Relaxed structures from a DFT study of a free-standing (10-10) film of 10 cation layers cut from α (corundum, R-3c) Ga2O3; indexed on a 5.0 × 5.0 × 13.4 Å cell, with 3 HF taken up on each face per 67 Å² cell

They can include metastable forms, forms that only their symmetry keeps from distorting, and reference structures, such as a clean host or a free molecule. Many lattices were held, and may come from another functional. Learned potentials proposed many of the starting structures, and made any amorphous part.

A film (6 F, 40 Ga, 6 H and 60 O atoms), relaxed in r2SCAN+rVV10:
112
Lattice="4.9907 0 0 0 13.4373 0 0 0 29.9" pbc="T T F"
F 3.346 1.318 7.025
H 0.859 12.101 7.145
O 1.827 12.188 7.151
F 2.64 9.218 7.469
H 3.807 2.704 7.616
H 0.294 1.048 7.654
O 1.797 5.965 7.814
O 4.073 3.453 8.215
Ga 2.581 0.2 8.294
Ga 2.579 7.526 8.386
O 3.979 12.302 8.439
O 0.81 1.098 8.479
F 0.693 10.212 8.548
Ga 2.535 10.948 8.45
Ga 2.593 4.539 8.611
O 4.372 7.742 8.726
O 3.483 1.15 9.804
Ga 4.946 2.542 9.765
O 1.731 12.33 9.802
Ga 4.969 13.045 9.849
O 1.625 3.48 9.859
Ga 4.963 9.218 9.934
O 3.405 5.538 9.964
Ga 4.98 6.538 10.037
O 1.563 7.873 9.959
O 3.245 10.074 10.044
O 0.759 1.141 11.115
Ga 2.506 1.897 11.266
O 3.988 3.306 11.305
O 4.252 7.874 11.349
Ga 2.475 11.509 11.337
Ga 2.518 4.759 11.422
Ga 2.5 8.698 11.423
O 0.969 10.074 11.379
O 0.801 5.616 11.485
O 4.225 12.323 11.479
O 1.731 3.342 12.586
Ga 0.013 0.308 12.715
Ga 4.984 4.159 12.737
O 3.237 10.096 12.701
O 3.51 5.587 12.843
Ga 4.983 10.909 12.81
O 1.503 12.329 12.782
O 3.251 1.106 12.87
Ga 0.021 7.022 12.885
O 1.76 7.842 12.98
O 0.794 5.593 14.089
O 4.239 12.315 14.103
O 0.983 1.122 14.174
Ga 2.503 2.507 14.164
Ga 2.502 13.124 14.218
O 4.236 3.346 14.31
Ga 2.518 6.437 14.268
O 4.02 7.844 14.304
Ga 2.496 9.272 14.284
O 0.752 10.085 14.394
O 3.248 1.112 15.506
Ga 0 1.924 15.616
O 1.525 3.352 15.596
Ga 0.023 4.759 15.632
O 1.741 7.851 15.59
Ga 0.007 8.689 15.736
O 3.478 10.075 15.727
Ga 0.007 11.51 15.682
O 3.29 5.603 15.811
O 1.744 12.319 15.797
O 4.256 3.354 16.92
Ga 2.517 4.175 17.014
O 0.756 10.09 17.031
Ga 2.488 0.287 17.09
O 1.015 5.61 17.058
O 3.999 12.305 17.118
O 0.742 1.1 17.199
Ga 2.49 7.037 17.163
Ga 2.509 10.889 17.186
O 4.227 7.854 17.314
O 3.297 5.581 18.414
O 1.731 12.311 18.421
O 3.466 1.123 18.521
Ga 0.005 2.499 18.477
O 1.758 3.323 18.55
Ga 0.024 6.438 18.479
O 1.494 7.891 18.595
Ga 0.013 9.3 18.634
Ga 4.972 13.126 18.562
O 3.256 10.056 18.785
O 0.752 1.123 19.856
O 4.061 3.325 19.942
Ga 2.484 4.658 19.86
O 0.91 5.659 19.936
Ga 2.47 1.979 19.967
O 4.122 7.716 20.042
Ga 2.453 8.655 20.136
O 0.99 10.046 20.096
Ga 2.475 11.588 20.051
O 4.228 12.304 20.099
O 1.88 3.455 21.173
Ga 0.101 6.658 21.29
Ga 0.042 0.249 21.45
F 3.191 0.986 21.353
O 3.309 10.099 21.422
Ga 0.087 3.671 21.516
O 1.486 12.332 21.461
Ga 0.088 10.997 21.607
O 1.581 7.743 21.685
O 4.304 5.231 22.094
H 2.792 10.149 22.246
H 1.316 8.492 22.285
F 0.152 1.978 22.43
O 4.325 12.446 22.75
H 3.358 12.533 22.756
F 0.857 9.881 22.875

A film (6 F, 40 Ga, 6 H and 60 O atoms), relaxed in r2SCAN+rVV10:
112
Lattice="4.9907 0 0 0 13.4373 0 0 0 29.9" pbc="T T F"
F 2.897 1.587 7.021
F 1.903 8.09 7.02
F 3.215 5.606 7.279
H 3.996 2.631 7.648
H 1.145 9.345 7.597
H 0.5 5.585 7.679
O 0.936 10.104 8.212
O 4.199 3.331 8.316
O 3.574 12.442 8.261
Ga 2.438 0.552 8.435
Ga 2.598 7.16 8.409
O 1.058 5.606 8.473
O 0.66 0.941 8.627
Ga 2.644 4.336 8.626
O 4.318 7.778 8.677
Ga 2.448 11.052 8.709
Ga 0.02 2.413 9.837
Ga 0.055 9.198 9.778
Ga 4.836 13.059 9.764
O 3.434 1.115 9.935
O 1.713 3.337 9.943
O 3.272 5.605 9.869
O 1.58 7.84 9.906
O 1.543 12.208 9.881
Ga 0.007 6.476 9.95
O 3.351 10.075 10
O 0.746 1.155 11.253
O 3.996 3.343 11.309
O 4.265 7.835 11.289
O 0.989 10.025 11.319
Ga 2.475 1.946 11.367
Ga 2.505 4.775 11.417
Ga 2.532 8.641 11.36
Ga 2.43 11.498 11.429
O 4.165 12.315 11.431
O 0.77 5.587 11.473
O 3.226 10.075 12.648
O 1.74 3.37 12.653
Ga 4.966 10.873 12.747
Ga 4.964 0.299 12.757
Ga 4.975 4.155 12.759
O 3.497 5.58 12.832
Ga 0.019 7.002 12.828
O 1.45 12.31 12.821
O 3.226 1.114 12.932
O 1.763 7.818 12.939
O 0.776 5.586 14.1
O 4.185 12.308 14.066
O 0.959 1.114 14.229
Ga 2.483 2.529 14.238
Ga 2.475 9.232 14.226
Ga 2.462 13.147 14.246
O 4.23 3.346 14.346
Ga 2.51 6.409 14.271
O 4.011 7.826 14.255
O 0.734 10.064 14.333
O 3.229 1.116 15.554
O 1.736 7.835 15.566
O 3.449 10.073 15.643
Ga 4.95 11.49 15.628
Ga 4.974 1.933 15.663
O 1.51 3.348 15.672
Ga 0.007 4.751 15.653
Ga 4.986 8.666 15.672
O 3.275 5.592 15.834
O 1.693 12.313 15.8
O 4.233 3.348 16.968
O 0.706 10.081 16.959
Ga 2.482 0.308 17.141
Ga 2.496 4.165 17.144
O 1.018 5.59 17.078
Ga 2.45 10.896 17.069
O 3.962 12.319 17.067
O 0.728 1.092 17.247
Ga 2.493 7.029 17.152
O 4.233 7.826 17.25
O 1.698 12.312 18.426
Ga 4.983 2.514 18.534
O 3.293 5.586 18.468
Ga 0.037 6.403 18.469
Ga 4.925 9.262 18.538
Ga 4.954 13.123 18.482
O 3.462 1.118 18.592
O 1.721 3.307 18.647
O 1.479 7.876 18.579
O 3.193 10.064 18.61
O 4.108 7.824 19.898
Ga 2.459 11.421 19.949
O 0.755 1.124 19.956
O 4.024 3.346 19.966
O 0.924 5.692 20.017
O 0.888 10.059 19.994
O 4.186 12.293 20.03
Ga 2.446 2.049 20.065
Ga 2.622 4.839 20.135
Ga 2.413 8.7 20.121
Ga 0.02 6.847 21.19
O 3.141 10.119 21.222
Ga 4.814 0.123 21.272
O 1.807 3.521 21.273
O 1.41 12.293 21.426
Ga 0.029 3.912 21.465
Ga 4.86 10.737 21.491
O 3.261 1.131 21.585
O 3.883 5.458 21.638
O 1.532 7.795 21.688
H 1.968 12.315 22.22
H 3.466 1.831 22.252
H 1.324 8.554 22.302
F 4.243 12.291 22.62
F 4.564 2.876 22.88
F 0.57 9.81 22.88

A film (6 F, 40 Ga, 6 H and 60 O atoms), relaxed in r2SCAN+rVV10:
112
Lattice="4.9907 0 0 0 13.4373 0 0 0 29.9" pbc="T T F"
F 3.336 1.332 7.022
H 0.86 12.11 7.128
O 1.827 12.198 7.134
F 2.642 9.218 7.445
H 3.809 2.708 7.617
H 0.293 1.061 7.65
O 1.809 5.96 7.788
O 4.075 3.457 8.217
Ga 2.577 0.207 8.289
Ga 2.58 7.524 8.359
Ga 2.537 10.952 8.426
O 3.978 12.312 8.423
O 0.807 1.106 8.476
F 0.694 10.215 8.519
Ga 2.593 4.54 8.606
O 4.373 7.736 8.704
O 3.479 1.156 9.803
Ga 4.944 2.548 9.769
O 1.729 12.337 9.784
Ga 4.966 13.054 9.835
O 1.623 3.488 9.86
O 1.562 7.87 9.932
Ga 4.964 9.218 9.901
O 3.4 5.539 9.96
Ga 4.974 6.54 10.026
O 3.246 10.075 10.013
O 0.756 1.148 11.114
Ga 2.504 1.899 11.272
O 3.984 3.308 11.309
O 4.254 7.875 11.328
O 0.969 10.078 11.345
Ga 2.472 11.512 11.317
Ga 2.513 4.758 11.418
Ga 2.5 8.696 11.392
O 0.796 5.619 11.48
O 4.22 12.33 11.459
O 1.726 3.346 12.596
Ga 0.005 0.314 12.711
Ga 4.979 4.158 12.744
O 3.234 10.099 12.659
O 3.508 5.579 12.84
Ga 4.979 10.913 12.769
O 1.497 12.336 12.765
O 3.245 1.116 12.876
Ga 0.025 7.012 12.862
O 1.762 7.836 12.953
O 0.792 5.587 14.093
O 4.224 12.325 14.071
O 0.975 1.126 14.181
Ga 2.492 2.524 14.187
Ga 2.489 9.26 14.231
Ga 2.489 13.137 14.205
O 4.234 3.347 14.321
Ga 2.521 6.421 14.276
O 4.018 7.836 14.269
O 0.748 10.082 14.346
O 3.242 1.12 15.514
Ga 4.987 1.935 15.629
O 1.522 3.349 15.636
Ga 0.018 4.751 15.643
O 1.747 7.844 15.57
Ga 4.97 11.505 15.633
Ga 0.011 8.684 15.679
O 3.465 10.084 15.65
O 3.289 5.596 15.829
O 1.716 12.326 15.78
O 4.245 3.351 16.943
O 0.72 10.094 16.966
Ga 2.496 0.316 17.108
Ga 2.506 4.166 17.116
O 1.031 5.592 17.067
Ga 2.465 10.908 17.07
O 3.976 12.33 17.061
O 0.74 1.099 17.217
Ga 2.507 7.036 17.154
O 4.247 7.833 17.251
O 1.711 12.32 18.414
Ga 0.005 2.519 18.509
O 3.305 5.592 18.457
Ga 0.05 6.406 18.459
Ga 4.935 9.267 18.541
Ga 4.968 13.135 18.472
O 3.473 1.127 18.564
O 1.734 3.312 18.622
O 1.49 7.88 18.58
O 3.204 10.071 18.609
O 0.765 1.127 19.931
O 4.037 3.35 19.943
O 4.117 7.832 19.898
Ga 2.47 11.43 19.941
Ga 2.46 2.052 20.038
O 0.935 5.695 20.008
O 0.898 10.066 19.994
O 4.196 12.3 20.017
Ga 2.633 4.843 20.118
Ga 2.422 8.707 20.122
O 1.818 3.52 21.249
Ga 0.03 6.849 21.182
O 3.149 10.13 21.219
Ga 4.826 0.131 21.256
Ga 0.041 3.914 21.444
O 1.42 12.305 21.416
Ga 4.868 10.744 21.489
O 3.271 1.137 21.562
O 3.894 5.457 21.623
O 1.539 7.798 21.685
H 3.473 1.837 22.229
H 1.981 12.333 22.209
H 1.328 8.557 22.3
F 4.254 12.301 22.609
F 4.577 2.876 22.859
F 0.576 9.815 22.878

A film (6 F, 40 Ga, 6 H and 60 O atoms), relaxed in r2SCAN+rVV10:
112
Lattice="4.9907 0 0 0 13.4373 0 0 0 29.8" pbc="T T F"
F 3.08 1.43 7.004
F 3.419 10.081 7.122
F 1.717 12.394 7.197
H 3.831 2.627 7.568
H 0.166 10.058 7.58
H 4.494 12.451 7.598
O 4.047 3.41 8.166
O 1.408 5.74 8.199
O 0.819 9.98 8.306
Ga 2.402 0.409 8.361
Ga 2.436 10.977 8.359
O 3.947 12.432 8.401
O 0.701 1.11 8.639
Ga 2.501 4.286 8.637
O 4.32 7.676 8.552
Ga 2.645 7.072 8.704
Ga 4.925 2.47 9.743
O 1.739 12.302 9.722
O 3.398 5.538 9.808
Ga 0.139 6.398 9.784
Ga 4.944 9.211 9.798
O 3.41 1.157 9.867
O 1.53 7.843 9.933
O 3.24 10.081 9.945
Ga 0.03 13.186 9.862
O 1.616 3.402 9.978
O 0.728 1.137 11.232
O 4.224 7.853 11.182
Ga 2.459 1.914 11.316
O 3.987 3.351 11.267
Ga 2.509 8.729 11.348
O 0.969 10.066 11.271
Ga 2.494 11.508 11.268
Ga 2.531 4.757 11.398
O 0.81 5.606 11.395
O 4.232 12.327 11.405
O 1.747 3.36 12.614
O 3.248 10.103 12.615
Ga 0.007 4.163 12.716
Ga 0.013 7.034 12.727
Ga 0.013 10.901 12.71
O 1.511 12.307 12.736
Ga 4.976 0.287 12.754
O 3.519 5.603 12.771
O 3.237 1.116 12.889
O 1.752 7.844 12.889
O 0.787 5.597 14.028
O 4.228 12.32 14.043
O 0.98 1.113 14.191
Ga 2.504 2.516 14.194
Ga 2.514 6.439 14.208
O 4.019 7.844 14.184
Ga 2.496 9.268 14.186
Ga 2.484 13.13 14.183
O 4.243 3.355 14.292
O 0.755 10.083 14.299
O 3.25 1.119 15.502
O 1.748 7.847 15.509
Ga 0.001 1.933 15.614
O 1.524 3.358 15.616
Ga 0.019 4.763 15.593
Ga 0.009 8.686 15.607
O 3.475 10.089 15.61
Ga 4.978 11.508 15.617
O 3.283 5.605 15.772
O 1.732 12.319 15.757
O 4.247 3.358 16.911
O 0.741 10.086 16.912
O 1.024 5.599 17.029
Ga 2.48 10.916 17.047
Ga 2.508 0.302 17.091
Ga 2.508 4.167 17.074
Ga 2.502 7.039 17.085
O 4.006 12.332 17.065
O 0.753 1.1 17.186
O 4.242 7.842 17.186
O 3.305 5.596 18.405
Ga 0.036 6.445 18.402
O 1.736 12.313 18.396
O 3.464 1.136 18.529
Ga 0.014 2.473 18.453
O 1.491 7.851 18.533
Ga 4.954 9.289 18.484
Ga 4.988 13.131 18.533
O 1.729 3.35 18.618
O 3.222 10.066 18.568
O 4.11 7.8 19.822
O 0.744 1.122 19.855
O 4.025 3.359 19.868
O 0.914 10.046 19.933
Ga 2.524 11.453 19.939
Ga 2.448 1.991 20.003
Ga 2.633 4.803 20.016
O 0.901 5.664 19.992
Ga 2.429 8.733 20.057
O 4.234 12.337 20.078
Ga 0.149 4.13 21.098
O 1.824 3.526 21.249
Ga 0.005 6.916 21.163
O 3.195 10.093 21.161
Ga 4.931 0.225 21.442
Ga 4.896 10.793 21.439
O 1.451 12.209 21.4
O 3.313 1.222 21.495
O 3.903 5.462 21.602
O 1.552 7.792 21.633
H 2.662 1.145 22.221
H 1.336 8.574 22.232
H 1.998 12.19 22.203
F 4.211 12.246 22.604
F 0.921 1.123 22.679
F 0.584 9.772 22.796

A film (6 F, 40 Ga, 6 H and 60 O atoms), relaxed in r2SCAN+rVV10:
112
Lattice="4.9907 0 0 0 13.4373 0 0 0 29.8" pbc="T T F"
F 1.585 3.428 7.047
F 3.153 9.898 7.012
F 3.221 5.75 7.195
H 0.433 9.891 7.465
H 4.836 3.32 7.553
H 0.523 5.742 7.606
O 3.628 12.464 8.234
O 4.213 3.29 8.306
O 0.766 10.238 8.306
Ga 2.563 4.193 8.359
O 1.064 5.734 8.411
Ga 2.587 10.857 8.416
O 0.703 0.965 8.547
Ga 2.66 6.999 8.572
O 4.297 7.81 8.633
Ga 2.355 0.293 8.742
O 3.29 5.555 9.736
O 1.603 12.226 9.749
Ga 4.851 13.025 9.687
Ga 0.071 2.433 9.792
Ga 0.01 9.224 9.77
O 3.489 1.126 9.93
O 1.763 3.37 9.927
Ga 0.015 6.474 9.911
O 1.574 7.872 9.852
O 3.291 10.095 9.987
O 0.808 1.154 11.181
O 4.254 7.832 11.226
Ga 2.518 1.982 11.346
O 4.042 3.347 11.265
Ga 2.522 4.746 11.294
Ga 2.521 8.667 11.327
O 0.973 10.042 11.273
Ga 2.458 11.471 11.303
O 0.796 5.6 11.412
O 4.195 12.316 11.363
O 1.769 3.376 12.616
O 3.239 10.075 12.604
Ga 0.017 0.298 12.678
Ga 0.012 4.164 12.711
O 3.503 5.582 12.74
Ga 4.98 10.887 12.709
O 1.493 12.307 12.727
Ga 0.02 7.001 12.773
O 3.273 1.113 12.882
O 1.758 7.824 12.882
O 0.78 5.588 14.043
O 4.227 12.307 14.011
O 0.993 1.11 14.158
Ga 2.512 2.523 14.192
Ga 2.52 6.404 14.19
O 4.015 7.827 14.195
Ga 2.489 9.243 14.182
Ga 2.496 13.137 14.168
O 4.254 3.349 14.293
O 0.752 10.071 14.284
O 3.257 1.111 15.491
O 1.741 7.837 15.499
Ga 0.011 1.921 15.591
O 1.528 3.349 15.617
Ga 0.016 4.748 15.601
Ga 0.006 8.682 15.607
O 3.472 10.081 15.596
Ga 4.978 11.507 15.596
O 1.733 12.314 15.737
O 3.279 5.595 15.768
O 4.247 3.35 16.907
O 0.738 10.082 16.901
O 1.022 5.592 17.03
Ga 2.479 10.91 17.031
O 4.007 12.326 17.047
Ga 2.509 0.296 17.078
Ga 2.509 4.161 17.075
Ga 2.498 7.033 17.074
O 0.754 1.092 17.169
O 4.238 7.836 17.183
Ga 0.014 2.465 18.442
O 3.304 5.59 18.402
Ga 0.033 6.442 18.4
O 1.737 12.307 18.38
O 3.464 1.129 18.517
O 1.489 7.847 18.525
Ga 4.953 9.285 18.475
Ga 4.988 13.124 18.518
O 1.728 3.341 18.613
O 3.221 10.062 18.556
O 0.745 1.115 19.841
O 4.109 7.795 19.818
O 4.025 3.352 19.86
O 0.913 10.042 19.924
Ga 2.524 11.449 19.925
Ga 2.448 1.986 19.991
Ga 2.634 4.8 20.015
O 0.902 5.66 19.988
Ga 2.428 8.728 20.048
O 4.234 12.332 20.064
Ga 0.149 4.124 21.089
O 3.195 10.089 21.15
O 1.825 3.521 21.243
Ga 0.004 6.911 21.159
Ga 4.93 0.221 21.428
Ga 4.895 10.789 21.429
O 1.45 12.204 21.386
O 3.312 1.215 21.482
O 3.904 5.455 21.596
O 1.551 7.789 21.627
H 2.661 1.138 22.209
H 1.335 8.572 22.225
H 1.998 12.187 22.189
F 4.21 12.242 22.591
F 0.921 1.117 22.666
F 0.583 9.771 22.788

A film (6 F, 40 Ga, 6 H and 60 O atoms), relaxed in r2SCAN+rVV10:
112
Lattice="4.9907 0 0 0 13.4373 0 0 0 29.9" pbc="T T F"
F 2.922 1.548 7.015
F 1.707 8.089 7.056
F 3.203 5.63 7.266
H 3.969 2.678 7.674
H 4.696 7.655 7.722
H 1.168 9.399 7.668
O 0.944 10.137 8.299
O 3.599 12.457 8.325
O 4.109 3.339 8.39
Ga 2.415 7.025 8.38
Ga 2.471 0.58 8.465
O 1.091 5.635 8.537
Ga 2.554 4.381 8.644
O 4.213 7.793 8.555
O 0.69 0.96 8.683
Ga 2.475 11.081 8.783
Ga 4.872 13.094 9.842
Ga 0.006 2.444 9.869
O 3.318 5.604 9.915
Ga 0.068 6.318 9.947
O 1.551 7.874 9.909
Ga 0.098 9.217 9.891
O 3.447 1.116 9.989
O 1.707 3.338 10.028
O 3.38 10.037 10.021
O 1.567 12.21 9.965
O 4.286 7.819 11.216
O 0.743 1.138 11.302
Ga 2.468 1.943 11.409
O 4.013 3.342 11.371
Ga 2.538 4.755 11.445
Ga 2.553 8.634 11.375
O 1.019 10.033 11.396
Ga 2.448 11.512 11.507
O 4.184 12.304 11.491
O 0.805 5.582 11.55
O 1.759 3.362 12.712
O 3.257 10.064 12.68
Ga 4.973 0.306 12.818
Ga 0.013 4.155 12.814
Ga 0.03 7.003 12.822
Ga 4.982 10.887 12.817
O 3.519 5.594 12.86
O 1.465 12.312 12.892
O 3.233 1.109 12.981
O 1.775 7.821 12.952
O 0.789 5.591 14.148
O 4.202 12.308 14.131
O 0.971 1.115 14.282
Ga 2.502 2.527 14.286
Ga 2.522 6.408 14.294
O 4.028 7.834 14.26
Ga 2.492 9.236 14.259
Ga 2.479 13.155 14.307
O 4.245 3.349 14.396
O 0.757 10.068 14.382
O 3.242 1.115 15.605
O 1.749 7.838 15.587
Ga 4.987 1.929 15.71
O 1.525 3.351 15.72
Ga 0.02 4.755 15.696
Ga 0.007 8.677 15.693
O 3.468 10.077 15.686
Ga 4.968 11.505 15.706
O 3.284 5.598 15.871
O 1.719 12.313 15.859
O 4.246 3.351 17.013
O 0.734 10.077 16.997
O 1.025 5.593 17.13
Ga 2.474 10.902 17.13
Ga 2.498 0.292 17.198
Ga 2.509 4.161 17.176
Ga 2.499 7.032 17.17
O 3.997 12.322 17.157
O 0.745 1.091 17.284
O 4.24 7.834 17.273
O 3.304 5.588 18.502
Ga 0.033 6.44 18.496
O 1.727 12.304 18.491
O 3.459 1.127 18.63
Ga 0.011 2.464 18.554
O 1.489 7.846 18.62
Ga 4.949 9.282 18.573
Ga 4.979 13.122 18.629
O 1.727 3.341 18.719
O 3.217 10.059 18.655
O 4.108 7.795 19.911
O 0.74 1.114 19.955
O 4.022 3.351 19.968
O 0.908 10.038 20.023
Ga 2.516 11.445 20.03
Ga 2.444 1.985 20.104
Ga 2.632 4.799 20.114
O 0.9 5.659 20.087
Ga 2.424 8.724 20.146
O 4.226 12.329 20.174
Ga 0.147 4.127 21.193
O 1.822 3.522 21.348
Ga 0.002 6.912 21.254
O 3.19 10.084 21.25
Ga 4.926 0.218 21.54
Ga 4.889 10.787 21.531
O 1.445 12.199 21.494
O 3.31 1.214 21.595
O 3.9 5.459 21.695
O 1.55 7.786 21.724
H 2.657 1.134 22.32
H 1.335 8.569 22.322
H 1.992 12.178 22.297
F 4.206 12.236 22.699
F 0.921 1.111 22.777
F 0.579 9.764 22.885

A film (6 F, 40 Ga, 6 H and 60 O atoms), relaxed in r2SCAN+rVV10:
112
Lattice="4.9907 0 0 0 13.4373 0 0 0 30.5" pbc="T T F"
H 1.85 9.334 7.013
F 3.088 1.324 7.314
F 1.746 12.194 7.509
O 2.546 9.272 7.678
H 3.788 2.669 7.874
H 4.478 12.363 7.95
O 1.811 5.981 8.056
O 4.035 3.43 8.468
Ga 2.556 7.557 8.632
Ga 2.404 0.38 8.705
O 3.906 12.348 8.736
F 0.536 10.273 8.807
Ga 2.383 10.92 8.785
O 0.697 1.07 8.947
Ga 2.584 4.546 8.869
O 4.348 7.765 8.995
Ga 4.956 2.544 9.984
O 1.727 12.3 10.073
O 3.428 1.15 10.175
O 1.6 3.547 10.155
O 3.404 5.537 10.225
O 1.537 7.883 10.22
Ga 4.921 9.216 10.226
Ga 0.01 13.215 10.207
Ga 4.962 6.544 10.308
O 3.209 10.084 10.316
O 0.761 1.147 11.55
Ga 2.5 1.911 11.641
O 3.985 3.304 11.588
O 4.227 7.878 11.617
O 0.951 10.079 11.643
Ga 2.481 11.522 11.645
Ga 2.501 4.753 11.68
Ga 2.469 8.694 11.692
O 4.224 12.341 11.75
O 0.787 5.635 11.776
O 1.731 3.359 12.915
Ga 4.965 4.145 13.034
O 3.231 10.104 12.957
Ga 0.004 0.315 13.088
O 3.494 5.578 13.117
Ga 0.01 6.998 13.147
Ga 4.98 10.917 13.076
O 1.504 12.325 13.096
O 3.244 1.119 13.237
O 1.743 7.84 13.246
O 0.773 5.588 14.395
O 4.226 12.328 14.386
O 0.981 1.127 14.546
Ga 2.493 2.536 14.518
Ga 2.504 6.417 14.549
Ga 2.487 9.258 14.532
Ga 2.49 13.15 14.543
O 4.233 3.355 14.636
O 4.007 7.835 14.553
O 0.749 10.082 14.648
O 3.251 1.129 15.864
O 1.745 7.839 15.852
O 3.478 10.086 15.947
Ga 0 1.948 15.981
O 1.512 3.357 15.953
Ga 0.003 4.772 15.957
Ga 0.007 8.664 15.968
Ga 4.98 11.504 15.951
O 3.259 5.594 16.114
O 1.72 12.333 16.106
O 4.24 3.365 17.263
O 0.751 10.081 17.254
Ga 2.489 4.168 17.412
O 0.99 5.596 17.404
Ga 2.504 7.004 17.424
Ga 2.484 10.923 17.353
O 3.991 12.343 17.382
Ga 2.519 0.34 17.466
O 4.255 7.817 17.543
O 0.762 1.125 17.585
O 1.707 12.285 18.724
O 3.26 5.579 18.75
Ga 0.025 9.226 18.808
Ga 4.984 13.168 18.82
O 3.5 1.179 18.912
Ga 4.984 2.573 18.859
O 1.732 3.337 18.949
Ga 0.013 6.398 18.855
O 1.543 7.841 18.858
O 3.258 10.042 18.883
O 4.276 7.836 20.185
Ga 2.523 11.376 20.193
O 0.894 0.935 20.346
O 4.057 3.333 20.326
Ga 2.484 4.705 20.293
Ga 2.564 8.704 20.275
O 0.958 10.036 20.28
O 4.081 12.383 20.275
O 0.767 5.62 20.427
Ga 2.528 1.938 20.517
O 3.138 10.155 21.505
O 1.797 3.413 21.553
Ga 4.902 13.373 21.631
Ga 0.112 7 21.715
F 1.958 7.647 21.694
Ga 0.089 4.103 21.796
O 3.578 5.572 21.765
Ga 4.93 10.362 21.868
O 3.45 1.053 22.032
O 0.684 11.938 22.443
H 3.697 1.813 22.626
H 3.007 5.557 22.55
O 4.939 8.648 22.822
F 0.748 5.726 22.991
F 4.397 3.159 23.186
H 0.646 8.585 23.487

A film (6 F, 40 Ga, 6 H and 60 O atoms), relaxed in r2SCAN+rVV10:
112
Lattice="4.9907 0 0 0 13.4373 0 0 0 30.2" pbc="T T F"
H 1.847 9.301 7.018
F 3.096 1.3 7.302
F 1.753 12.163 7.501
O 2.549 9.24 7.678
H 3.803 2.648 7.868
H 4.485 12.335 7.938
O 1.796 5.952 8.084
O 4.047 3.406 8.465
Ga 2.564 7.529 8.637
Ga 2.415 0.357 8.693
O 3.914 12.321 8.723
F 0.543 10.246 8.808
Ga 2.39 10.892 8.78
O 0.706 1.041 8.934
Ga 2.592 4.514 8.874
O 4.356 7.738 8.992
Ga 4.97 2.511 9.98
O 1.738 12.275 10.065
O 3.439 1.125 10.163
O 1.617 3.509 10.157
O 3.419 5.512 10.223
O 1.546 7.861 10.224
Ga 4.929 9.188 10.227
Ga 0.019 13.184 10.193
Ga 4.981 6.514 10.299
O 3.218 10.06 10.313
O 0.773 1.124 11.535
Ga 2.511 1.893 11.625
O 4 3.283 11.582
O 4.238 7.852 11.616
O 0.961 10.054 11.642
Ga 2.493 11.5 11.638
Ga 2.522 4.738 11.686
Ga 2.48 8.671 11.696
O 4.236 12.317 11.74
O 0.805 5.612 11.771
O 1.749 3.338 12.909
Ga 4.986 4.123 13.022
O 3.241 10.082 12.956
Ga 0.014 0.295 13.072
O 3.514 5.559 13.123
Ga 0.025 6.98 13.149
Ga 0 10.894 13.073
O 1.513 12.301 13.086
O 3.256 1.097 13.22
O 1.757 7.82 13.254
O 0.8 5.57 14.388
O 4.238 12.304 14.378
O 0.995 1.105 14.527
Ga 2.509 2.513 14.511
Ga 2.499 9.238 14.535
Ga 2.502 13.124 14.528
O 4.253 3.333 14.624
Ga 2.528 6.398 14.567
O 4.022 7.817 14.56
O 0.757 10.061 14.649
O 3.263 1.106 15.841
Ga 0.03 4.741 15.939
O 1.756 7.827 15.868
Ga 4.989 11.481 15.945
Ga 0.013 1.927 15.956
O 1.537 3.34 15.951
Ga 0.018 8.66 15.975
O 3.478 10.066 15.953
O 3.3 5.583 16.127
O 1.733 12.307 16.095
O 4.26 3.342 17.255
O 0.737 10.077 17.269
Ga 2.517 0.304 17.429
Ga 2.52 4.159 17.428
O 1.043 5.582 17.369
Ga 2.482 10.892 17.378
O 3.996 12.314 17.373
O 0.76 1.087 17.541
Ga 2.519 7.025 17.452
O 4.259 7.82 17.552
O 1.731 12.308 18.726
Ga 0.02 2.511 18.824
O 3.32 5.582 18.762
Ga 0.066 6.396 18.763
Ga 4.955 9.255 18.845
Ga 4.988 13.123 18.785
O 3.492 1.116 18.884
O 1.75 3.303 18.936
O 1.506 7.87 18.882
O 3.223 10.059 18.917
O 4.134 7.822 20.199
O 0.783 1.119 20.251
O 4.052 3.343 20.257
O 0.95 5.686 20.313
O 0.918 10.056 20.298
Ga 2.49 11.419 20.253
O 4.216 12.291 20.332
Ga 2.476 2.043 20.356
Ga 2.649 4.835 20.427
Ga 2.442 8.699 20.425
Ga 0.047 6.842 21.487
O 3.17 10.118 21.527
Ga 4.843 0.123 21.573
O 1.835 3.516 21.563
O 1.439 12.292 21.728
Ga 0.058 3.909 21.756
Ga 4.889 10.737 21.794
O 3.288 1.129 21.88
O 3.91 5.453 21.933
O 1.558 7.79 21.988
H 3.491 1.831 22.545
H 1.998 12.314 22.522
H 1.348 8.549 22.603
F 4.274 12.292 22.924
F 4.588 2.875 23.171
F 0.597 9.807 23.182
